DFT results

Cu2CdGeSeS3 [Cm], interstitial Zn by r2SCAN, against HSE06's band edges → defect donor level below the conduction band edge 0.68 eV, depth of the defect's deepest level from the nearer band edge 0.68 eV